Simulation summary

N on O's site near the interface of amorphous Al2O3 on amorphous InGaZn4O7, 6.4 Å into the amorphous InGaZn4O7 from interface 1 by r2SCAN meta-GGA (remark: one site in one model; the glass itself may hold the carrier; includes a wider rearrangement of the stack; the same calculation in HSE06 missed its lab check) -> transition level above valence band of amorphous InGaZn4O7 (+3/+2) 0.42 eV, transition level above valence band of amorphous InGaZn4O7 (+2/+1) 0.59 eV, transition level above valence band of amorphous InGaZn4O7 (+2/-1) 0.55 eV, transition level above valence band of amorphous InGaZn4O7 (+1/-1) 0.54 eV
missing O atom with 2 H atoms added, near the boundary of amorphous HfO$_2$ on amorphous InGaZn$_4$O$_7$, at a depth of 0.2 Å in amorphous HfO$_2$ from interface 1 by HISS (remark: one site in one model; one charge is only metastable; the passivant doesn't stay bonded at the defect; the defect moves or rebonds away from this site; a nearby site is lower; a lower state of another sort isn't counted; includes a wider rearrangement of the stack; the same calculation in HSE06 missed its lab check) -> transition level above valence band of amorphous InGaZn4O7 (+4/+2) 3.93 eV